{"compound": "silver copper indium sulfide (AgCu2InS4)", "space_group": "I-42m", "method": "DFT-PBEsol", "resistivity ρ at 300 K [micro-ohm cm]": 36.8}
{"compound": "TiV2Si6", "space_group": "C222", "method": "DFT-r2SCAN", "resistivity ρ at 300 K [micro-ohm cm]": 19.2}
{"compound": "Zr-Ti-Cu compound ZrTiCu", "space_group": "P4/nmm", "method": "DFT-r2SCAN", "resistivity ρ at 300 K [micro-ohm cm]": 36.1}
{"compound": "HfPdNi2Ge2", "space_group": "P4mm", "system": "+2% biaxial strain in the (001) plane", "method": "DFT-PBEsol", "resistivity ρ at 300 K [micro-ohm cm]": 60.8}
{"compound": "calcium magnesium rhodium germanide (CaMgRh2Ge2)", "space_group": "P-3m1", "method": "DFT-PBEsol", "resistivity ρ at 300 K [micro-ohm cm]": 19.8}
{"compound": "scandium gallium silicide (Sc2GaSi2)", "space_group": "P4/mbm", "method": "DFT-r2SCAN", "resistivity ρ at 300 K [micro-ohm cm]": 26.3}
{"compound": "α-Ti", "system": "+0.5% biaxial strain in the (10-10) plane", "method": "DFT-r2SCAN", "resistivity ρ at 300 K [micro-ohm cm]": 47.8, "measured": "unstrained Ti (α, hcp, P63/mmc): resistivity 42 μΩ cm (293 K)"}
{"compound": "D019 YMg3", "method": "DFT-PBEsol", "resistivity ρ at 300 K [micro-ohm cm]": 35.8}
{"compound": "KHg2-type SrAl2", "method": "DFT-r2SCAN", "resistivity ρ at 300 K [micro-ohm cm]": 26.3}
{"compound": "Ti-Zn-Ga compound Ti2ZnGa3", "space_group": "R-3m", "method": "DFT-r2SCAN", "resistivity ρ at 300 K [micro-ohm cm]": 30.8}
{"compound": "Sc2AsS", "space_group": "R-3m", "method": "DFT-r2SCAN", "resistivity ρ at 300 K [micro-ohm cm]": 18.5}
{"compound": "ZrVC", "space_group": "C2/m", "system": "on the lattice of ZrTiC", "method": "DFT-PBEsol", "resistivity ρ at 300 K [micro-ohm cm]": 60.9}
{"compound": "CaPdPtGa2", "space_group": "I-4m2", "method": "DFT-r2SCAN", "resistivity ρ at 300 K [micro-ohm cm]": 22.4}
{"compound": "Li", "space_group": "Im-3m", "method": "DFT-PBEsol", "resistivity ρ at 300 K [micro-ohm cm]": 11.1, "measured": "resistivity 8.47 μΩ cm (273 K)"}
{"compound": "V-W compound V2W", "space_group": "I4/mmm", "method": "DFT-r2SCAN", "resistivity ρ at 300 K [micro-ohm cm]": 15.9}
{"compound": "Pt-Zn compound PtZn3", "space_group": "Pmm2", "method": "DFT-PBEsol", "resistivity ρ at 300 K [micro-ohm cm]": 9.0}
{"compound": "Ta3ZrN4", "space_group": "P-6m2", "method": "DFT-PBEsol", "resistivity ρ at 300 K [micro-ohm cm]": 24.4}
{"compound": "magnesium gold nitride (Mg3AuN)", "space_group": "Pm-3m", "method": "DFT-PBEsol", "resistivity ρ at 300 K [micro-ohm cm]": 12.0}
{"compound": "calcium platinum boride (CaPt3B)", "space_group": "P4mm", "method": "DFT-r2SCAN", "resistivity ρ at 300 K [micro-ohm cm]": 18.8}
{"compound": "molybdenum phosphide (Mo3P)", "space_group": "Pm-3n", "method": "DFT-PBEsol", "resistivity ρ at 300 K [micro-ohm cm]": 22.4}
{"compound": "RuAl3", "space_group": "Cmcm", "method": "DFT-r2SCAN", "resistivity ρ at 300 K [micro-ohm cm]": 29.1}
{"compound": "Rh-Ag-Zn compound Rh2AgZn3", "space_group": "P4/mmm", "method": "DFT-r2SCAN", "resistivity ρ at 300 K [micro-ohm cm]": 6.0}
{"compound": "ScPd2Au", "space_group": "P4/mmm", "method": "DFT-PBEsol", "resistivity ρ at 300 K [micro-ohm cm]": 13.5}
{"compound": "Ca2Pd3Sn2", "space_group": "R3m", "method": "DFT-r2SCAN", "resistivity ρ at 300 K [micro-ohm cm]": 36.6}